Simulation summary

| formula | system | method | remark | equilibrium charge state for EF = E_VBM of a-InGaZnO₄ [e] | stable charge state with the Fermi level at the conduction band minimum of a-InGaZnO₄ [e] |
|---|---|---|---|---|---|
| N-decorated O vacancy near the interface of amorphous Al₂O₃ on amorphous InGaZnO₄ | 1.6 Å into the amorphous InGaZnO4 from interface 2 | HISS | one site in one model; shallow levels aren't counted; includes a wider rearrangement of the stack | 4 | -1 |
| N-decorated O vacancy near the interface of amorphous SiO₂ on amorphous InGaZnO₄ | 0.7 Å into the amorphous InGaZnO4 from interface 2 | hybrid DFT (HSE06) | one site in one model; shallow levels aren't counted; includes a wider rearrangement of the stack; its depth differs with its charge | 3 | -1 |